Computed values

With DD-PBE0 on HSE06 geometries, we obtain for Ca on Al's site next to F on O's site in α-Al2O3 (R-3c) (charge -1, spin 1/2, about C1 symmetry, nucleus: Ca with 5 O at 2.08 to 2.36 Å and 1 F at 2.09 Å, part of the defect, 3.23 Å from the atom with the most spin) (remark: this charge is never the stable one) a ⁴³Ca quadrupolar coupling constant C_Q of -5.55 MHz and an atomic spin population (Voronoi partitioning) of 0.117 electrons.

With HSE06 on r²SCAN+rVV10 geometries, we obtain for HfO₂ (polar orthorhombic Pca2₁) doped with Lu on 6.25% of the cation sublattice and charge-balanced by vacancies on 1.56% of O sites ((001) epitaxial film, 0% biaxial strain, alloy modeled by one Hf₃₀Lu₂O₆₃ SQS, polarization reversal of 32 formula units along the lowest path found without constraints) a theoretical band gap (at the transition state) of 5.3 eV.

With harmonic transition-state theory on r²SCAN+rVV10//rev-vdW-DF2, we obtain for the reaction chd* → cyclo[CH2CHCHCHCHCH]* + H* on Mo(110) precovered with 5.3 Br per nm² (1.12 nm² cell, chd: 1,3-cyclohexadiene) (remark: the same calculation in rev-vdW-DF2 missed its lab check on clean surfaces' barriers; the layer rearranges into a higher form than its reference, and a lower one may exist; any barrier to entering the layer is left out; may be too fast, as any rise to the separated fragments isn't counted) a base-10 logarithm of the reaction probability per incident gas molecule at 300 °C, if not blocked by the layer of 0.0.

With DFT (r2SCAN), we obtain for a free-standing 3.92 nm thick (0001) film of Ta2N (P-3m1) (24 atomic layers, both faces Ta-terminated and cut 1.26 Å above the next N layer, 300 K, current along [1-100]) (remark: not checked against measurements) a width-normalized ballistic conductance at ΔE_F = -0.2 eV of 25.6 G₀/nm, a width-normalized ballistic conductance at ΔE_F = -0.1 eV of 24.6 G₀/nm, a width-normalized ballistic conductance at ΔE_F = +0.1 eV of 28.6 G₀/nm and a width-normalized ballistic conductance at ΔE_F = +0.2 eV of 29.3 G₀/nm.

Calculations on the reaction Ni(EtCp)2(g) + 2 SiH2Cl2(g) → NiSi2(s) + 2 cyclo[C(CHCH3)CHCHCHCH](g) + H2(g) + 4 HCl(g) with r²SCAN+rVV10//rev-vdW-DF2 (remark: this method missed its lab check, putting depositions too far uphill) yield an electronic energy of reaction of 3.96 eV, a Gibbs free energy of reaction at 200 °C and 1 bar partial pressure of each gas of 1.10 eV, a Gibbs free energy of reaction at 300 °C and 1 bar partial pressure of each gas of 0.58 eV and a Gibbs free energy of reaction at 400 °C and 1 bar partial pressure of each gas of 0.06 eV.

With RPBE, we obtain for interstitial hydrogen complexed with an oxygen-on-nitrogen substitution in h-boron nitride (P6₃/mmc, hexagonal) (at the experimental lattice constant, q = +1, point group Cs) a d(H–B) at the defect (96-atom host supercell, 1 k-point) of 1.297 Å and an average O–B bond length (2 bonds of the defect O, 96-site supercell, single k-point) of 1.466 Å.

Calculations on Mn migration by the vacancy mechanism in IrSi (Pnma) (on Ir's site, paired with a vacancy of Ir, axes b < a < c) with PBEsol on r²SCAN geometries (remark: not checked against measurements; activation energies built on it missed their lab check) yield a migration energy along [010] of 2.81 eV, an upper limit on the migration energy for diffusion in all three dimensions of 3.10 eV and a peak energy of the highest impurity–vacancy exchange step, measured from the most strongly bound impurity–vacancy pair of 2.81 eV.

Calculations on an O atom (bonded to 2 In and 2 Ga at 1.89 to 2.22 Å) in indium gallium oxide (amorphous, 1 In per 1 Ga) (quenched, defect-free, sample ID 7) with DFT (r2SCAN) (remark: such values missed their lab check; a learned potential made the glass) yield a ¹⁷O QCC (C_Q) of -1.76 MHz and a quadrupolar asymmetry parameter η_Q of 0.72.

Calculations on the reaction SiH₂Cl₂* → SiH₂Cl* + Cl* on Si-terminated TaSi₂(10-12) precovered with 3.9 N(CH₃)₂ per nm² (periodic surface cell of 1.53 square nanometres) with optB88-vdW//rev-vdW-DF2 (remark: not checked against measurements; an adsorbed state may be short-lived; it may split as it lands; the layer rearranges into a higher form than its reference, and a lower one may exist) yield a ΔE of reaction with adsorbates at infinite separation of -0.22 eV.

Calculations on the F-for-O substitution in amorphous In-Ga oxide with 3 In to every 1 Ga (fluoride-type F with bonds of 2.10 Å to Ga and of 2.23 and 2.60 Å to In, defect in the +1 state) with DFT (r2SCAN) (remark: a learned potential made the glass) yield an ω_max of the defect (harmonic, host fixed) of 298 cm-1 and a Bader effective charge of that F of -0.80 e.

Calculations on a titanium-on-aluminum substitution complexed with a lithium-on-aluminum substitution in aluminium nitride (AlN) (charge -2, spin 1/2, about Cs symmetry, nucleus: Ti with 4 N at 1.86 to 2.16 Å, part of the defect and with the most spin) with hybrid DFT (HSE06) (remark: not checked against measurements) yield a C_Q(⁴⁷Ti) of 25.9 MHz and an electric field gradient asymmetry parameter of 0.85.

With r²SCAN+rVV10//rev-vdW-DF2, we obtain for CH₃CH₂I* → CH₃CHI* + H* on Rh(111) already carrying 9.9 × 10¹⁴ F adatoms/cm² (periodic surface cell of 1.01 square nanometres) (remark: the same calculation in rev-vdW-DF2 missed its lab check on clean surfaces' barriers; any barrier to entering the layer is left out; the slab's lower magnetic state isn't used) a saddle-point energy with respect to the gaseous reactant of -1.08 eV.

With RPBE + harmonic transition-state theory on rescaled r²SCAN geometries and vibrations, we obtain for P migration by the interstitial mechanism in NbAl3 (I4/mmm) (in the fastest direction, within the (001) plane) (remark: not checked against measurements; most of the impurity would be trapped at vacancies, so a measured diffusivity would be lower) a common logarithm of the diffusion constant in m² s⁻¹ at 100 °C of -14.6, a common logarithm of the diffusion constant in m² s⁻¹ at 400 °C of -11.0, a common logarithm of the diffusion constant in m² s⁻¹ at 800 °C of -9.3, an effective activation energy of diffusivity, −k_B d(ln D)/d(1/T), at 400 °C of 0.60 eV and a log10 of the diffusion pre-exponential factor D_0 (m²/s) at 400 °C of -6.5.

With DD-PBE0 on HSE06 geometries, we obtain for Cd on Ga's site next to P on N's site in wurtzite GaN (P63mc) (charge 0, spin 1/2, about Cs symmetry, nucleus: Ga with 4 N at 1.92 to 1.96 Å, 5.04 Å from the atom with the most spin, mean of 2 alike) (remark: rough, as it's sensitive to the k-mesh; the isotropic part lacks core polarization) an isotropic hf interaction constant a of ⁶⁹Ga of -10.5 MHz and a Ga-69 dipolar hyperfine constant A_dip (A∥ = A_iso + 2A_dip) of 1.86 MHz.

With hybrid DFT (HSE06), we obtain for a cobalt-on-yttrium substitution in cubic yttrium sesquioxide (charge +2, spin 3, on the Y site with 6 O at a mean 2.28 Å, about C1 symmetry, nucleus: O with 1 Co at 1.84 Å and 3 Y at 2.45 to 2.64 Å, 1.84 Å from the atom with the most spin) (remark: a lower, rearranged state exists) an isotropic ¹⁷O hyperfine constant A_iso of -14.1 MHz, an A_dip(¹⁷O) (A∥ = A_iso + 2A_dip) of 2.45 MHz, a C_Q(¹⁷O) of -2.88 MHz, an electric field gradient asymmetry parameter of 0.68, an atomic spin population (Voronoi partitioning) of 0.496 electrons and a s-orbital spin population in the atom's PAW sphere of 0.013 electrons.

With PBEsol ΔSCF on r²SCAN+rVV10 geometries, we obtain for an N atom (bonded to 2 C and Ta; N-C 1.45 Å, N-Ta 2.08 Å) of intact adsorbed Ta(NMe2)5 on bare Ir(111) (coverage 0.98 per nm²) (remark: not checked against measurements; partly dissociated, with a bond stretched by over 18%; the hole is probably overscreened in this small cell; a charge-transfer final state, so the main line may lie higher) a core-level N 1s binding-energy shift (relative to N bonded to 2 C and Ta in gaseous Ta(NMe2)5, a mean over 5 such atoms, after adding the adsorbate-free surface's work function) of 0.44 eV.

With DFT (r2SCAN), we obtain for an added Nb atom in a-SiN:H (H content 20 at.%) (q = +2, E_F = E_g/2 above the VBM, average of the lowest-energy sites of all cells) (remark: not checked against measurements; the glass is a bond-switching model) an insertion energy relative to bulk Nb of 2.54 eV and a solution energy relative to an isolated Nb atom of -3.88 eV.

Calculations on SiH2F2 adsorbed on Si-terminated Mo5Si3(110) with RPBE//rev-vdW-DF2 (remark: the same calculation in rev-vdW-DF2 missed its lab check) yield a surface binding energy of the adsorbate, E_b (negative if bound) of -0.56 eV and an E_f [HF(g)/SiH₄(g)/H₂(g) reference] of -2.78 eV.

Calculations on amorphous Ru36Ta24C40 (melt-quenched) with DFT (PBEsol) (remark: some light atoms bonded to each other; a learned potential made the glass) yield a Ta–Ta distance of closest approach of 2.79 Å, a separation of the closest Ta–Ru pair of 2.44 Å, a separation of the closest Ta–C pair of 2.05 Å, a Ru–Ru distance of closest approach of 2.53 Å, a separation of the closest Ru–C pair of 1.91 Å and a C–C distance of closest approach of 1.38 Å.

Calculations on an O atom (neighbours Ga at 1.91 Å (which has 5 O), In at 2.13 Å (5 O), In at 2.16 Å (6 O)) in amorphous In-Ga-Zn oxide (In:Ga:Zn = 1:4:1) (defect-free, quenched sample 4, 1 eV broadening, energy scale calibrated to ZnO's measured peak) with LAK with a full core hole on r²SCAN geometries (remark: such values missed their lab check; a learned potential made the glass) yield an O K-edge absorption threshold (taken at a cross-section of 0.25 Mb) of 531.26 eV, a centroid energy of the O K-edge absorption spectrum between 528 and 548 eV of 538.77 eV, a location of the 1st of 3 maxima in the O K-edge absorption cross-section of 532.7 eV, a hν at the 2nd of 3 O K-edge absorption maxima of 538.3 eV and an energy position of peak 3 of 3 in the O K-edge absorption spectrum of 540.0 eV.

Calculations on the reaction O-H* + O-ZrCl3* → (O)2ZrCl2* + HCl (later ligand exchange; following O-H* + ZrCl4 → O-ZrCl3* + HCl; the grafted Zr is bonded to two O and one OH of the surface) on (-111) surface of monoclinic HfO₂, hydroxylated with 2.3 terminal and 2.3 bridging OH per nm² (computational cell spanning 1.31 nm^2) with rev-vdW-DF2//r²SCAN+rVV10 (remark: not checked against measurements) yield a ΔE_rxn (to separated products) of 1.89 eV, an E_rxn to the separated products, at the best site found of 1.75 eV, an energy of reaction to the adsorbed products, without desorption of 1.33 eV and an energy required to desorb the gaseous product of 0.56 eV.

With DFT (r2SCAN), we obtain for a Zn atom (bonded to 3 O; 3.98 Å from the defect) at interstitial H (charge -1; as H on metal; nearest metals In at 1.7 Å, Zn at 1.8 Å, In at 2.1 Å, In at 3.3 Å and In at 3.4 Å) in indium zinc oxide (amorphous, 2 In per 1 Zn) (remark: not checked against measurements; a learned potential made the glass; usually not the lowest form at this charge; without the cell's charged background, about 0.2 eV higher per unit of positive charge; with the core hole its sign may differ) a ΔE_B(Zn 1s, initial state) with respect to the pristine-film Zn average of 0.71 eV and an initial-state ΔBE(Zn 1s) vs. the same atom without the defect of 0.09 eV.

Calculations on C diffusion along the coincidence interface of Cu(111) with N-terminated WC-type TaN(0001) (matched at 4:3 surface cells, rotated by 30°, TaN strained by -0.6% and -0.6%) with DFT (PBEsol) (remark: the same calculation in r2SCAN missed its lab check; an idealized interface) yield a ΔE_seg (reference: most stable solute site in bulk Cu, negative = segregation favored) of -0.29 eV.

Calculations on Na/In co-substituted wurtzite ZnO with cation-site fractions of 4.17% Na and 4.17% In (zero pressure, single Zn₄₄Na₂In₂O₄₈ SQS realization, uniform (no nucleation or domain walls) switching through the layered hexagonal structure) with r²SCAN+rVV10 yield an average anion displacement relative to the cations of 1.237 Å and an anion effective charge Z_eff averaged over its displacement of -2.00 e.